DFT results

* In$_3$Zn$_{10}$Au$_{14}$Li in P1, temperature: 600: PET-MAD maximum minus minimum axial CTE (300–600 K, uMLIP MD) 3.7 ×10⁻⁶ K⁻¹